Calculated properties

formula  system  theory  remark  Pd 3d5/2 binding energy (referenced to the Fermi level, calibrated to one measured line) [eV]  Pd 3d5/2 binding energy shift relative to the substrate peak [eV]
adsorbate-free Pd(111)  surface Pd atom (bonded to H and 9 Pd, and to Cl of the adsorbate; 0.1 Å above the adsorbate-free surface's top heavy atom) beside reacted HCl (split into Cl (on Pd) and H (on Pd)), adsorbate coverage of 0.95 per nm²  PBEsol ΔSCF on r2SCAN+rVV10 geometries  other products may be lower  335.08  -0.01